Calculated properties

formula & space group & system & functional & remark & result \\
\hline
Zr$_2$AuZn & P4/mmm, tetragonal & - & HISS & - & calculated band gap E$_g$ 0.0 eV \\
Al$_2$GaN$_3$ & R3, rhombohedral & - & optB88-vdW & - & formation energy per atom -1.4 eV/atom \\
InAl$_4$Sb$_4$As & R3m, rhombohedral & - & GGA-PBEsol & - & bulk elastic modulus 53 GPa \\
ZrMoZn$_4$ & F$\bar{4}$3m, cubic & ε$_{biax}$ = -0.5% in the (111) plane & PET-OMat-S (machine-learned potential) & - & E$_{strained}$ − E$_{unstrained}$ 0.560 meV per atom; mean biaxial stress (tension positive) -1.203 GPa \\
SrAl$_2$Si$_2$O$_8$ & P$\bar{3}$, trigonal & - & GGA-PBEsol & without LO-TO splitting & highest Γ-point phonon frequency 1156 cm-1 \\
Mg$_2$YZn$_4$ & I4/mmm, tetragonal & - & PET-OMAD-S (machine-learned potential) & - & G$_{VRH}$ 31.49 GPa; modulus of elasticity (Hill average) 80.68 GPa; elastic stiffness coefficient c$_{11}$ 137.4 GPa; elastic stiffness coefficient c$_{12}$ 28.96 GPa; elastic stiffness coefficient c$_{13}$ 33.09 GPa; elastic stiffness coefficient c$_{33}$ 94.14 GPa \\
Ta$_4$AlGe & I422, tetragonal & - & r2SCAN-L & - & mean atomic volume 17 Å^3/atom \\
Ga$_3$PSb$_2$ & P3m1, trigonal & P = 0.5 GPa & mBEEF & doubtful: the cell may not be fully relaxed & average DOS within approximately ±0.2 eV of the Fermi level 0.028 states/eV per atom \\
CsH2I & Pmmn & +2.4% biaxial strain in the (001) plane, other dimensions held & DFT-LDA & - & calculated band gap E$_g$ 4.4 eV \\
AgAlSiSe$_4$ & I$\bar{4}$, tetragonal & - & HSE06 hybrid DFT & - & calculated band gap E$_g$ 2.9 eV \\
Ga$_3$NAs$_2$ & P3m1, trigonal & P = 6 GPa & GGA-PBEsol & - & mean atomic volume 18 Å^3/atom \\
Ta$_3$RuCN$_3$ & Pm, monoclinic & - & HSE06 hybrid DFT & - & calculated band gap E$_g$ 0.0 eV \\